Calculated properties

crystal, symmetry, case, method, remark, result
VFeNi2, P4/mmm, -0.5% biaxial strain in the (001) plane, PET-OMat-S (machine-learned potential), -, energy relative to the unstrained structure 0.452 meV per atom; mean in-plane normal stress in the tension-positive convention -1.269 GPa
rhombohedral Zr₄N₃, "R3m, #160", (0001) in-plane biaxial strain of -1.6%, MACE-MPA-0 (machine-learned potential), -, energy relative to the unstrained structure 8.203 meV per atom; mean in-plane normal stress in the tension-positive convention -5.950 GPa
rhombohedral Na₂ZrSeO₆, "R3̄, #148", (0001) in-plane biaxial strain of -2%, r2SCAN, -, energy relative to the unstrained structure 9.089 meV per atom; mean in-plane normal stress in the tension-positive convention -6.507 GPa
ζ′-Au₅Sn, -, "(0001)-plane biaxial strain: +3%, cell clamped out of plane", PET-OMat-S (machine-learned potential), -, energy relative to the unstrained structure 21.51 meV per atom; mean in-plane normal stress in the tension-positive convention 5.496 GPa
cubic K₂TaBr₆, "Fm3̄m, #225", +1.2% [110] uniaxial strain, MACE-MPA-0 (machine-learned potential), -, energy relative to the unstrained structure 0.136 meV per atom; tension-positive uniaxial stress 0.104 GPa
tetragonal La₈As₄Sb₃P, "I4/mmm, #139", +1.5% [001] uniaxial strain, SOGGA, -, energy relative to the unstrained structure 3.045 meV per atom; tension-positive uniaxial stress 2.200 GPa
rhombohedral Mg₇S₂Se₂Te₃, "R3m, #160", "(112̄0)-plane biaxial strain: -2.25%, cell clamped out of plane", PBEsol, -, energy relative to the unstrained structure 9.275 meV per atom; mean in-plane normal stress in the tension-positive convention -2.424 GPa
monoclinic GaInAl₂N₄, "C2/m, #12", "+1.5% [001] uniaxial strain, lateral dimensions fixed", r2SCAN, -, energy relative to the unstrained structure 2.635 meV per atom; tension-positive uniaxial stress 5.891 GPa
tetragonal Zr₂MoGe₂, "P4/mbm, #127", "(100)-plane biaxial strain: +3%, cell clamped out of plane", MACE-MPA-0 (machine-learned potential), -, energy relative to the unstrained structure 21.68 meV per atom; mean in-plane normal stress in the tension-positive convention 6.874 GPa
tetragonal Ta₂Co, "I4/mcm, #140", "(110)-plane biaxial strain: +2%, cell clamped out of plane", r2SCAN, -, energy relative to the unstrained structure 18.67 meV per atom; mean in-plane normal stress in the tension-positive convention 9.309 GPa
monoclinic ScAgV₂O₇, "C2, #5", -2.4% [100] uniaxial strain, PBEsol, -, energy relative to the unstrained structure 1.911 meV per atom; tension-positive uniaxial stress -1.732 GPa
monoclinic Na₅HF₄, "C2/m, #12", (010) in-plane biaxial strain of -0.5%, r2SCAN, -, energy relative to the unstrained structure 0.072 meV per atom; mean in-plane normal stress in the tension-positive convention -0.500 GPa
triclinic Hf₃PtSe₈, "P1, #1", (001) in-plane biaxial strain of -1%, r²SCAN+D3(BJ), -, energy relative to the unstrained structure 1.425 meV per atom; mean in-plane normal stress in the tension-positive convention -0.876 GPa
rhombohedral Mn₃WO₆, "R3̄, #148", "-1.5% [112̄0] uniaxial strain, lateral dimensions fixed", PET-OMat-S (machine-learned potential), not the ground state, energy relative to the unstrained structure 1.735 meV per atom; tension-positive uniaxial stress -3.020 GPa
cubic Pt₇Ni, "Fm3̄m, #225", -2% [111] uniaxial strain, EAM (force field), -, energy relative to the unstrained structure 4.775 meV per atom; tension-positive uniaxial stress -5.264 GPa
monoclinic AgZnGaS₃, "Cm, #8", "(001)-plane biaxial strain: +2%, cell clamped out of plane", r2SCAN, -, energy relative to the unstrained structure 7.404 meV per atom; mean in-plane normal stress in the tension-positive convention 2.861 GPa